r2SCAN+rVV10 run on orthorhombic NiGe(001)/NaCl-type HoS(100) interface finished: interfacial work of separation = 1.70 J/m^2, minimum atom–atom distance between film and substrate = 2.81 angstrom, ΔΦ (NiGe relative to HoS) = 2.20 eV
HSE06 + spin-orbit coupling run on Si/Si0.625Ge0.375 on Si0.625Ge0.375(001) finished: conduction-band edge of Si₀.₆₂₅Ge₀.₃₇₅ above that of Si = 0.317 eV, valence-band edge of Si above that of Si₀.₆₂₅Ge₀.₃₇₅ = -0.202 eV, calculated energy gap of Si = 0.875 eV, calculated energy gap of Si₀.₆₂₅Ge₀.₃₇₅ = 0.990 eV
r2SCAN+rVV10 run on hexagonal MnTe(101̄0)/hexagonal PbI₂(0001) [4H polytype] interface finished: interfacial work of separation = 0.186 J/m^2, minimum atom–atom distance between film and substrate = 4.01 angstrom, interfacial dipole shift = 0.0124 eV
r2SCAN+rVV10 run on tetragonal BaHI(001)/cubic BaSnO₃(100) interface finished: interfacial work of separation = 0.299 J/m^2, minimum atom–atom distance between film and substrate = 3.07 angstrom, interfacial dipole shift = -0.166 eV
r2SCAN+rVV10 with HSE06 band edges run on F-43m TmNiSb(110) on R3c BiAlO3(11-20) (remark: 4f levels left out) finished: valence-band edge of TmNiSb above that of BiAlO₃ = 3.33 eV, conduction-band edge of TmNiSb above that of BiAlO₃ = 0.0299 eV
r²SCAN run on Ti₂GaN MAX phase finished: ρ_calc = 5.78 g/cm3, energy above the lowest-energy combination of other phases = -41 meV/atom, cohesive energy = 5.57 eV atom⁻¹, electronic DOS g(E_F) = 0.41 per eV per atom [experiment: density = 5.75 g/cm³ (hexagonal, calculated from lattice parameters)]
r2SCAN+rVV10 run on Im-3m Ta(100) on Fm-3m CaSe(100) (remark: this method failed a lab check: work of separation) finished: interfacial work of separation = 1.09 J/m^2
r2SCAN+rVV10 run on Pnna GeAsSe(001) on Pca21 HfO2(100), fit 2 finished: interfacial work of separation = 0.482 J/m^2, minimum atom–atom distance between film and substrate = 2.98 angstrom, interfacial dipole shift = -0.870 eV